Computed values

At the DFT-r2SCAN level, Fe<sub>2</sub>Co<sub>3</sub>Pt<sub>3</sub> (Pmmm, #47) shows a number of 3d electrons per iron atom in filled states of 6.5, a centre of gravity of the occupied Fe 3d states with respect to the Fermi energy of -3.50 eV, a number of 3d electrons per cobalt atom in filled states of 7.7, a centre of gravity of the occupied Co 3d states with respect to the Fermi energy of -2.56 eV, a number of 5d electrons per platinum atom in filled states of 9.1 and a centre of gravity of the occupied Pt 5d states with respect to the Fermi energy of -3.83 eV.

According to DFT-r2SCAN, Ba<sub>3</sub>MgGeN<sub>4</sub> (Pnna, #52) has a number of 5p electrons per barium atom in filled states of 5.9, an occupied Ba 5p band center relative to the valence band maximum of -12.48 eV, a number of 4s electrons per germanium atom in filled states of 1.0, an occupied Ge 4s band center relative to the valence band maximum of -10.06 eV, a number of 4p electrons per germanium atom in filled states of 1.4 and an occupied Ge 4p band center relative to the valence band maximum of -3.41 eV.

According to DFT-r2SCAN, SrRhCuSi2 (I-4m2) has a number of 4d electrons per rhodium atom in filled states of 8.5, a centre of gravity of the occupied Rh 4d states with respect to the Fermi energy of -2.97 eV, a number of 3d electrons per copper atom in filled states of 9.7, a centre of gravity of the occupied Cu 3d states with respect to the Fermi energy of -3.67 eV, a number of 3p electrons per silicon atom in filled states of 3.2 and a centre of gravity of the occupied Si 3p states with respect to the Fermi energy of -3.19 eV.

According to DFT-r2SCAN, La3Cu2Zn2As4 (P-3m1) has a number of 5d electrons per lanthanum atom in filled states of 2.3, a centre of gravity of the occupied La 5d states with respect to the Fermi energy of -2.56 eV, a number of 4f electrons per lanthanum atom in filled states of 0.2, a centre of gravity of the occupied La 4f states with respect to the Fermi energy of -2.37 eV, a number of 3d electrons per copper atom in filled states of 9.7 and a centre of gravity of the occupied Cu 3d states with respect to the Fermi energy of -3.60 eV.

According to DFT-r2SCAN, Ca<sub>3</sub>Pd<sub>2</sub>Ge<sub>4</sub> (C2/m, #12) has a number of 4d electrons per palladium atom in filled states of 9.4, a centre of gravity of the occupied Pd 4d states with respect to the Fermi energy of -3.44 eV, a number of 4s electrons per germanium atom in filled states of 1.6, a centre of gravity of the occupied Ge 4s states with respect to the Fermi energy of -8.47 eV, a number of 4p electrons per germanium atom in filled states of 3.3 and a centre of gravity of the occupied Ge 4p states with respect to the Fermi energy of -2.64 eV.

According to r²SCAN+rVV10, PbO (Fmm2) has a number of 6s electrons per lead atom in filled states of 1.7, an occupied Pb 6s band center relative to the valence band maximum of -6.03 eV, a number of 6p electrons per lead atom in filled states of 1.2, an occupied Pb 6p band center relative to the valence band maximum of -2.57 eV, a number of 2p electrons per oxygen atom in filled states of 4.9 and an occupied O 2p band center relative to the valence band maximum of -2.29 eV.

According to DFT-r2SCAN, Hf<sub>3</sub>Mn<sub>8</sub>Ga (P3m1, #156) has a number of 5d electrons per hafnium atom in filled states of 3.2, a centre of gravity of the occupied Hf 5d states with respect to the Fermi energy of -2.04 eV, a number of 3d electrons per manganese atom in filled states of 5.7, a centre of gravity of the occupied Mn 3d states with respect to the Fermi energy of -2.72 eV, a number of 4s electrons per gallium atom in filled states of 1.3 and a centre of gravity of the occupied Ga 4s states with respect to the Fermi energy of -6.88 eV.

At the r²SCAN+rVV10 level, Ag<sub>3</sub>Pb<sub>2</sub>PaSe<sub>6</sub> (C2/m, #12) shows a number of 5f electrons per protactinium atom in filled states of 1.7, an occupied Pa 5f band center relative to the valence band maximum of -1.41 eV, a number of 4p electrons per selenium atom in filled states of 4.6 and an occupied Se 4p band center relative to the valence band maximum of -2.77 eV.

At the DFT-r2SCAN level, Ba2Zn5Ge (Cmcm) shows a number of 5p electrons per barium atom in filled states of 6.0, a centre of gravity of the occupied Ba 5p states with respect to the Fermi energy of -13.45 eV, a number of 3d electrons per zinc atom in filled states of 10, a centre of gravity of the occupied Zn 3d states with respect to the Fermi energy of -7.33 eV, a number of 4s electrons per germanium atom in filled states of 1.8 and a centre of gravity of the occupied Ge 4s states with respect to the Fermi energy of -7.90 eV.

According to DFT-r2SCAN, La<sub>3</sub>MnAl<sub>3</sub>Sn<sub>2</sub> (P-62m, #189) has a number of 3p electrons per aluminum atom in filled states of 2.1, a centre of gravity of the occupied Al 3p states with respect to the Fermi energy of -2.64 eV, a number of 5s electrons per tin atom in filled states of 1.3, a centre of gravity of the occupied Sn 5s states with respect to the Fermi energy of -7.39 eV, a number of 5p electrons per tin atom in filled states of 2.8 and a centre of gravity of the occupied Sn 5p states with respect to the Fermi energy of -2.10 eV.

According to DFT-r2SCAN, CaTiTaIr<sub>2</sub> (I-4m2, #119) has a number of 3d electrons per titanium atom in filled states of 2.9, a centre of gravity of the occupied Ti 3d states with respect to the Fermi energy of -2.27 eV, a number of 5d electrons per tantalum atom in filled states of 4.1, a centre of gravity of the occupied Ta 5d states with respect to the Fermi energy of -2.74 eV, a number of 5d electrons per iridium atom in filled states of 8.0 and a centre of gravity of the occupied Ir 5d states with respect to the Fermi energy of -3.42 eV.

According to r²SCAN+U, TlPu(CO3)2 (C2/c) has a number of 5f electrons per plutonium atom in filled states of 5.2, an occupied Pu 5f band center relative to the valence band maximum of -0.84 eV, a number of 2p electrons per carbon atom in filled states of 1.4, an occupied C 2p band center relative to the valence band maximum of -8.11 eV, a number of 2p electrons per oxygen atom in filled states of 4.7 and an occupied O 2p band center relative to the valence band maximum of -5.24 eV.

At the r²SCAN+rVV10 level, Cs2K2CdAs2 (R-3m) shows a number of 4s electrons per arsenic atom in filled states of 1.8, an occupied As 4s band center relative to the valence band maximum of -9.23 eV, a number of 4p electrons per arsenic atom in filled states of 4.7 and an occupied As 4p band center relative to the valence band maximum of -0.83 eV.

According to DFT-r2SCAN, CaPt3P (P4mm) has a number of 5d electrons per platinum atom in filled states of 9.0, a centre of gravity of the occupied Pt 5d states with respect to the Fermi energy of -3.80 eV, a number of 3p electrons per phosphorus atom in filled states of 3.6 and a centre of gravity of the occupied P 3p states with respect to the Fermi energy of -5.83 eV.

According to DFT-r2SCAN, HfAgIn (Cmcm, #63) has a number of 5p electrons per indium atom in filled states of 2.5 and a centre of gravity of the occupied In 5p states with respect to the Fermi energy of -3.18 eV.

At the DFT-r2SCAN level, Ga<sub>2</sub>Sn (I4/mmm, #139) shows a number of 5p electrons per tin atom in filled states of 2.2 and a centre of gravity of the occupied Sn 5p states with respect to the Fermi energy of -3.59 eV.

According to DFT-r2SCAN, La<sub>2</sub>RhIrGa<sub>4</sub> (Amm2, #38) has a number of 5d electrons per iridium atom in filled states of 8.0, a centre of gravity of the occupied Ir 5d states with respect to the Fermi energy of -2.86 eV, a number of 4s electrons per gallium atom in filled states of 1.1, a centre of gravity of the occupied Ga 4s states with respect to the Fermi energy of -6.68 eV, a number of 4p electrons per gallium atom in filled states of 2.0 and a centre of gravity of the occupied Ga 4p states with respect to the Fermi energy of -2.97 eV.

At the r²SCAN+rVV10 level, Rb<sub>2</sub>SnTeS<sub>2</sub> (C2/m, #12) shows a number of 4p electrons per rubidium atom in filled states of 6.0, an occupied Rb 4p band center relative to the valence band maximum of -10.54 eV, a number of 5s electrons per tin atom in filled states of 1.2, an occupied Sn 5s band center relative to the valence band maximum of -7.98 eV, a number of 5p electrons per tin atom in filled states of 2.1 and a number of 5s electrons per tellurium atom in filled states of 1.8.

According to DFT-r2SCAN, PuFeAl (C2/m, #12) has a number of 6d electrons per plutonium atom in filled states of 2.8, a centre of gravity of the occupied Pu 6d states with respect to the Fermi energy of -2.60 eV, a number of 5f electrons per plutonium atom in filled states of 5.3, a centre of gravity of the occupied Pu 5f states with respect to the Fermi energy of -1.21 eV, a number of 3d electrons per iron atom in filled states of 6.7 and a centre of gravity of the occupied Fe 3d states with respect to the Fermi energy of -2.58 eV.

According to DFT-r2SCAN, W<sub>2</sub>Ru<sub>5</sub>SiB<sub>2</sub> (P4/mbm, #127) has a number of 2p electrons per boron atom in filled states of 2.4 and a centre of gravity of the occupied B 2p states with respect to the Fermi energy of -5.24 eV.

According to r²SCAN+rVV10, Ag<sub>2</sub>CdSnS<sub>4</sub> (Pmn2<sub>1</sub>, #31) has a number of 4d electrons per silver atom in filled states of 9.8, an occupied Ag 4d band center relative to the valence band maximum of -3.05 eV, a number of 4d electrons per cadmium atom in filled states of 10, an occupied Cd 4d band center relative to the valence band maximum of -8.36 eV, a number of 5s electrons per tin atom in filled states of 1.2 and an occupied Sn 5s band center relative to the valence band maximum of -8.94 eV.

According to DFT-r2SCAN, ordered La<sub>2</sub>ZnIn<sub>0.5</sub>Al<sub>0.5</sub> (R-3m, #166) has a number of 5s electrons per indium atom in filled states of 1.2, a centre of gravity of the occupied In 5s states with respect to the Fermi energy of -5.26 eV, a number of 5p electrons per indium atom in filled states of 2.3, a centre of gravity of the occupied In 5p states with respect to the Fermi energy of -1.22 eV, a number of 3p electrons per aluminum atom in filled states of 2.2 and a centre of gravity of the occupied Al 3p states with respect to the Fermi energy of -1.21 eV.

According to DFT-r2SCAN, SrAgInSn<sub>2</sub> (I-4m2, #119) has a number of 4d electrons per silver atom in filled states of 9.8, a centre of gravity of the occupied Ag 4d states with respect to the Fermi energy of -5.17 eV, a number of 5s electrons per indium atom in filled states of 1.2, a centre of gravity of the occupied In 5s states with respect to the Fermi energy of -6.16 eV, a number of 5p electrons per indium atom in filled states of 2.2 and a centre of gravity of the occupied In 5p states with respect to the Fermi energy of -4.01 eV.

According to r²SCAN+rVV10, Ba2La3S6 (C2/m) has a number of 5p electrons per barium atom in filled states of 6.0, a centre of gravity of the occupied Ba 5p states with respect to the Fermi energy of -14.37 eV, a number of 5d electrons per lanthanum atom in filled states of 1.8, a number of 4f electrons per lanthanum atom in filled states of 0.2, a centre of gravity of the occupied La 4f states with respect to the Fermi energy of -3.48 eV and a number of 3p electrons per sulfur atom in filled states of 4.9.